DFT results

When WAu3 (space group Fm-3m, cubic) is calculated with LDA (remark: doubtful: it includes the strain energy of another functional's geometry), the energy of mixing from W and Au in the Im-3m structure is 469.2 meV/atom.